{"formula": "θ-alumina", "sg": "C2/m", "case": "oxygen vacancy next to oxygen-site nitrogen (V_O–N_O), in the lowest form on its migration path", "xc": "DFT (r2SCAN)", "remark": "a rival form or path lies close; not checked against measurements", "lowest principal elastic dipole moment at charge +1 and EF = Ev (positive sign: defect expands the lattice) [eV]": 1.2, "P2 (principal elastic dipole components ordered P1 ≤ P2 ≤ P3, positive = expansive), q = +1, EF = E_VBM [eV]": 3.5, "largest principal value of the elastic dipole tensor in charge state +1 with the Fermi level at the VBM (positive for lattice expansion) [eV]": 9.1}